Within PBEsol, B2 NiTi (Pm-3m) is found to have a density of states N(E) averaged over approximately E_F ± 0.2 eV of 1.371 states/eV per atom and an avg. Fermi velocity v_F of 3.454 10⁵ m/s.

Cd2SeTe (R-3m) was studied in r2SCAN, where its density of states N(E) averaged over approximately E_F ± 0.2 eV equals 0.217 states/eV per atom and its avg. Fermi velocity v_F equals 4.569 10⁵ m/s.

TlPbI3 (Cmcm) (+1.5% shear deformation between [001] and [100]) was studied in PBE, where its one-third of the trace of the high-frequency dielectric tensor equals 6.191 and its long-wavelength refractive index n_∞ averaged over polarisation directions equals 2.488.

Within LDA, Cd3PAs (Cmme) is found to have a calculated electronic band gap of 0.0 eV.